Computed values

When an O atom (bonded to 2 In and 1 Zn; 2.22 Å from the defect) at interstitial H (charge -1; as a hydroxyl; nearest metals In at 2.5 Å, Zn at 2.7 Å, Zn at 2.7 Å, In at 3.6 Å and Ga at 3.6 Å) in low-density amorphous InGaZnO4 (4.75 g/cm³) is calculated with r2SCAN (remark: such values missed their lab check; a learned potential made the glass; metals trap two of the electrons, and in HSE06 such forms are almost never as stable as charge +1), the quadrupole coupling C_Q of ¹⁷O is 5.17 MHz and the field-gradient asymmetry η is 0.12. We ran RPBE ΔSCF on r²SCAN+rVV10 geometries on a Cl atom (bonded to Si of the surface; one of 2 alike) of reacted TaCl5 (split into Cl3Ta (on Ni and Si) and 2 × Cl (on Si)) on clean NiSi(010) slab (Miller indices referred to the Pnma cell with b shortest) (coverage 0.89 per nm²) (remark: not checked against measurements; the thin slab distorts; the surface is metastable, as it has a lower form; other products may be lower) and found that its core-level Cl 2p3/2 binding-energy shift (relative to Cl bonded to Ta in gaseous TaCl5, a mean over 5 such atoms, after adding the adsorbate-free surface's work function) is -2.71 eV. We ran rev-vdW-DF2//r²SCAN+rVV10 on the removal of one surface atom as TiF4(g) on tetragonal SrTiO3(001) with a TiO2 top layer, originally bare, after O-to-F substitution of 7.4 O per nm² at 2 F per replaced O (1.21 nm² cell) (remark: not checked against measurements; a rebuilt layer, which a real surface needn't reach; an upper bound; the slab may be too thin) and found that its removal energy (at the easiest site found, with any ligands taken from the surface) is 4.66 eV. We ran transition-state theory on r²SCAN+rVV10 on one Co adatom at the A step of Re(0001), the step with a square microfacet (remark: this method missed its lab check on barriers; functionals disagree on its spin) and found that its rate per path of hopping on the terrace (25 °C) is 1.3e+08 s⁻¹, its rate per path of hopping on the terrace (100 °C) is 9.6e+08 s⁻¹, its rate per path of hopping on the terrace (250 °C) is 9.7e+09 s⁻¹ and its rate per path of hopping on the terrace (400 °C) is 3.5e+10 s⁻¹. When interstitial H in a non-crystalline In-Al-Zn mixed oxide (In:Al:Zn = 3:1:2 by moles of metal) (charge +1, as a hydroxyl whose O is bonded to In at 2.17 Å, In at 2.19 Å, In at 2.53 Å, with the next O 1.67 Å from H) is calculated with r2SCAN (remark: a learned potential made the glass; this method's wavenumbers just missed their lab check), the harmonic O-H stretch wavenumber is 3163 cm-1, the O-H bond length is 0.993 Å and the Bader charge of H is 0.60 e. When the aqueous cleavage of the Si-O bond of Si(CH=CH2)(CH3)2-OSiH3 (a cluster model of a silylated oxide or low-k film) by HF with H3O⁺ (3 further explicit waters, etchant at 1 mol/L, its parts already together, direct path with no adduct) is calculated with PBE0-D3(BJ)/SMD//B3LYP-D4 (remark: this method missed its lab check; the change with temperature is unreliable), the log10 of the Eyring rate per bond in s⁻¹ (80 °C, 1 mol/L of preassociated etchant) is -1.2. When an O vacancy near the interface of amorphous Al2O3 on single-layer MoS2 (1.5 Å into the amorphous Al2O3 from interface 1, total charge +2, reaction: H in the O vacancy + H on a nearby anion → the vacancy + H2) is calculated with r²SCAN+rVV10 + harmonic transition-state theory (remark: one path at one site in one model; may include a change elsewhere in the stack; the products have a lower arrangement; only H's modes are counted; no tunnelling; not checked against measurements), the kinetic isotope effect on the reverse rate, hydrogen over deuterium (at 125 °C) is 1.9 and the kinetic isotope effect on the reverse rate, hydrogen over deuterium (at 400 °C) is 1.9. When interstitial W in alpha-Al2O3 (space group R-3c) (charge +2, spin 1, about S6 symmetry, nucleus: W with 6 O at 2.08 Å and 2 Al at 2.31 Å, part of the defect and with the most spin) is calculated with PBEsol on HSE06 geometries, the net spin on the atom (in its Voronoi cell) is 1.359 electrons. We ran HSE06 on r²SCAN geometries on bulk AlSb (F-43m) in which 3.12% of the antimony sites are occupied by selenium (impurity density 5.4×10²⁰ cm⁻³) (periodic array of neutral dopants, at the undoped r2SCAN+rVV10 lattice, no spin-orbit coupling) (remark: not checked against measurements) and found that its calculated band gap of the undoped host is 1.739 eV. When the Mg–Si complex (Mg_C–Si_C) in cubic diamond (carbon) (charge -1, spin 1/2, about Cs symmetry, nucleus: C with 4 C at 1.51 to 1.55 Å, 4.41 Å from the atom with the most spin, mean of 2 alike) is calculated with HSE06, the isotropic ¹³C hyperfine coupling a is 13.7 MHz, the axial ¹³C hyperfine coupling b (A∥ = a + 2b) is 1.06 MHz, the net spin on the atom (in its Voronoi cell) is 0.011 electrons, the net s spin on the atom (in its PAW sphere) is 0.002 electrons and the net p spin on the atom (in its PAW sphere) is 0.004 electrons. When the Be–Be complex (Be_B–Be_B) in h-boron nitride (space group P63/mmc) (at the measured lattice, charge +1, spin 3/2, about C1 symmetry, nucleus: N with 2 B at 1.45 Å and 1 Be at 1.66 Å, 2.68 Å from the atom with the most spin) is calculated with r²SCAN on HSE06 geometries (remark: in a test radical the isotropic part was over 25% off the all-electron value), the isotropic ¹⁴N hyperfine coupling a is 10.7 MHz and the axial ¹⁴N hyperfine coupling b (A∥ = a + 2b) is 7.00 MHz. We ran r²SCAN molecular dynamics on the As recoil in indium gallium arsenide InGaAs2 (CuAu-ordered zinc blende structure, bonded to 2 Ga and 2 In, 144-atom cell at 0 K, kicked along [1 -0.47 -0.69], 56° from pointing at a bonded neighbour, on a line that passes 1.2 Å from the In atom 4.8 Å ahead) (remark: not checked against measurements; from the kinematics of one head-on collision with a free atom) and found that its minimum H ion energy to give the threshold recoil (for any lasting damage) is 239 eV, its minimum He ion energy to give the threshold recoil (for any lasting damage) is 64.9 eV, its minimum B ion energy to give the threshold recoil (for any lasting damage) is 28.4 eV, its minimum F ion energy to give the threshold recoil (for any lasting damage) is 19.4 eV, its minimum Ar ion energy to give the threshold recoil (for any lasting damage) is 13.8 eV and its minimum As ion energy to give the threshold recoil (for any lasting damage) is 12.5 eV.